Calculated properties

monoclinic HfO₂, substitutional barium impurity at the hafnium site paired with a substitutional aluminum impurity at the hafnium site, q = -3 by DFT (r2SCAN) (remark: such values missed their lab check, which had only other elements) -> initial-state chemical shift of the hafnium 4f binding energy for one atom 2.9 Å from the centre of the defect, referenced to the perfect lattice -0.59 eV, initial-state chemical shift of the hafnium 4f binding energy for one atom 3.0 Å from the centre of the defect, referenced to the perfect lattice -0.97 eV
SiO₂(101) (α-cristobalite, 4.9 single silanols/nm²), band of the torsion of OH bonded to Si (mixed with the bend of OH bonded to Zr; one mode per cell) at the reacting site before the step Zr-O-H* + Hf(NMe2)4 → Zr-O-Hf(NMe2)3* + HNMe2 (earlier: ZrCl4 binds at O-H and loses Cl as HCl, then H2O replaces the grafted group's Cl with OH, releasing HCl (three times)), 1.6 nm² supercell by rev-vdW-DF2 (remark: not checked against measurements) -> infrared band strength per cell for out-of-plane polarisation 8.2 km/mol
solid Be4(NO3)6O, molecular crystal, space group P3, 3 formula units per primitive cell by PBE0-D4//rev-vdW-DF2 (remark: the same calculation in rev-vdW-DF2 missed its lab check on differences between like compounds; melting and decomposition are ignored) -> base-10 logarithm of the vapor pressure in Pa at 25 °C -0.2, base-10 logarithm of the vapor pressure in Pa at 75 °C 2.3, base-10 logarithm of the vapor pressure in Pa at 125 °C 4.2, base-10 logarithm of the vapor pressure in Pa at 175 °C 5.7, temperature giving 1 Torr saturation vapor pressure over the solid 344 K
bixbyite In₂O₃ (Ia-3), substitutional selenium impurity at the oxygen site, spin-polarized, total moment 1 μB at charge state +3 and 0 μB at charge state +2, not the lowest-energy structure but a metastable one at charge state +3 by DFT (r2SCAN) (remark: it has rearranged away from the named sites; one charge is never the lowest (negative U); one charge would lose its carrier to a band; such values missed their lab check) -> effective vibrational quantum ħΩ at charge +3 along the generalized coordinate Q between charge states +3 and +2 18 meV, E(q = +2, R_eq of q = +3) − E(q = +2, R_eq of q = +2) 0.59 eV, Huang–Rhys factor in charge state +2, starting from the geometry of charge state +3 17, effective vibrational quantum ħΩ at charge +2 along the generalized coordinate Q between charge states +3 and +2 26 meV, PL band width W(0 K) for electron capture by the +3 state 0.40 eV
amorphous phase of In-Ga-Zn-O with 4:1:1 cation stoichiometry, Zn atom (bonded to 4 O; 3.93 Å from the defect) at interstitial H (charge +1; as a hydroxyl; nearest metals In at 2.5 Å, In at 2.5 Å, In at 2.8 Å, In at 3.0 Å and In at 3.3 Å) by DFT (r2SCAN) (remark: not checked against measurements; a learned potential made the glass; without the cell's charged background, about 0.2 eV higher per unit of positive charge; with the core hole its sign may differ) -> initial-state chemical shift of the Zn 1s binding energy from its mean in the defect-free film -0.20 eV, initial-state ΔBE(Zn 1s) vs. the same atom without the defect 0.01 eV
α-Al2O3 (R-3c), interstitial Rh, charge +2, spin 1/2, about Ci symmetry, nucleus: Rh with 6 O at 2.01 to 2.16 Å and 2 Al at 2.27 to 2.28 Å, part of the defect and with the most spin by PBEsol on HSE06 geometries (remark: transition-metal guests' couplings missed their lab check; the orbital term is left out, and may be large) -> isotropic ¹⁰³Rh hyperfine coupling a 19.2 MHz, anisotropic ¹⁰³Rh hyperfine constant b (A∥ = a + 2b) -24.3 MHz
monoclinic As2Se3 (P21/c), K on As's site, on the 4e site with 3 Se neighbours at a mean 2.42 Å by r2SCAN+rVV10 with HSE06 band edges -> trap level E_t − E_v (0/−2) 1.27 eV, trap depth E_c − E_t (0/−2) 0.72 eV
indium zinc oxide (amorphous, 2 In per 1 Zn), In atom (bonded to 6 O at 2.05 to 2.38 Å), pristine structure from quench run 3 by r2SCAN with semicore states (remark: such values missed their lab check, which had only other elements; a learned potential made the glass) -> C_Q(¹¹⁵In) 208 MHz